DFT results

formula & space group & system & method & electronic heat capacity coefficient γ by DMFT, per formula unit [mJ/(mol K²)] & paramagnet's largest lasting local moment along one axis by DMFT [μB] \\
\hline
rhombohedral Cu$_5$NiCo$_2$ & No. 166 & double counting: fixed, bands: pbesol, kelvin: 600 & PBEsol+DMFT at 600 K with a fixed double counting, paramagnetic & 79.8 & 0.98 \\